Simulation summary

monoclinic InVO4 (C2/m), Te substituting for In (site 1 of 2), 12.5% Te by GW (G0W0 from r²SCAN) => calculated ε(lowest unoccupied) − ε(highest occupied) 2.010 eV
In<sub>2</sub>GaAl<sub>3</sub>As<sub>6</sub> (P3m1), Ge<sub>In</sub> (site 2 of 2), substitution level 1/8 by HSE06 hybrid DFT => calculated ε(lowest unoccupied) − ε(highest occupied) 0.000 eV
In<sub>6</sub>N<sub>4</sub>PAs (P3m1), O<sub>N</sub> (site 3 of 4), substitution level 1/12 by DFT-LDA => calculated ε(lowest unoccupied) − ε(highest occupied) 0.000 eV
delafossite silver indium oxide (R-3m), Se<sub>Ag</sub>, substitution level 1/16 by DFT-LDA (remark: doubtful: the moment doesn't fit the electron count, so bands are partly filled on this k-mesh) => calculated ε(lowest unoccupied) − ε(highest occupied) 0.000 eV
CaLa<sub>2</sub>O<sub>4</sub> (Fd-3m), N<sub>O</sub>, substitution level 1/32 by HSE06 hybrid DFT => calculated ε(lowest unoccupied) − ε(highest occupied) 2.265 eV, total spin moment per cell 1 μ_B
hexagonal GeSb4Te7 (P-3m1), Ti substituting for Ge, 1 in 4 by rVV10 (remark: doubtful: the moment doesn't fit the electron count, so bands are partly filled on this k-mesh) => calculated ε(lowest unoccupied) − ε(highest occupied) 0.000 eV
Ga<sub>2</sub>AlAs<sub>2</sub>Sb (Pm), V<sub>As</sub><sup>0</sup> (site 4 of 4), supercell of 24 atoms by PBEsol+D3 => calculated ε(lowest unoccupied) − ε(highest occupied) 0.000 eV
cupric hexafluorosilicate (P-1) by WC => calculated ε(lowest unoccupied) − ε(highest occupied) 0.314 eV
GeSi<sub>2</sub> (Fmmm), In<sub>Ge</sub> (next to 2 Ge and 2 Si), substitution level 1/12 by AM05 => calculated ε(lowest unoccupied) − ε(highest occupied) 0.000 eV
Ga<sub>7</sub>P<sub>4</sub>As<sub>2</sub>Sb (R3m), In<sub>Ga</sub> (site 3 of 7), substitution level 1/21 by WC => calculated ε(lowest unoccupied) − ε(highest occupied) 0.000 eV
zircon gadolinium vanadate, Eu<sub>Gd</sub>, substitution level 1/6 by HSE06 hybrid DFT => calculated ε(lowest unoccupied) − ε(highest occupied) 2.770 eV, total spin moment per cell 41 μ_B, largest on-site spin moment 6.843 μ_B
galena (PbS) (Fm-3m), Rh substituting for Pb, 1 in 16 by HSE06 hybrid DFT => calculated ε(lowest unoccupied) − ε(highest occupied) 0.000 eV
W2MoVTe8 (P3m1), neutral Te vacancy (site 2 of 8), 36-atom cell by rVV10 => calculated ε(lowest unoccupied) − ε(highest occupied) 0.064 eV
M-YTaO4 (C2/c), Re substituting for Ta, 1 in 4 by DFT-LDA => calculated ε(lowest unoccupied) − ε(highest occupied) 0.261 eV
Cd<sub>2</sub>HgSTe<sub>2</sub> (I-4m2) by PBEsol+D3 => calculated ε(lowest unoccupied) − ε(highest occupied) 0.000 eV
GeSi<sub>8</sub>C (Cm) by GFN1-xTB (tight binding) => calculated ε(lowest unoccupied) − ε(highest occupied) 0.022 eV